DFT results

rhombohedral Ge4P5N3 in R3 / WC (remark: doubtful: it includes the strain energy of another functional's geometry) / energy of mixing from GeN2 and GeP2 in the Pa-3 structure: 139.6 meV/atom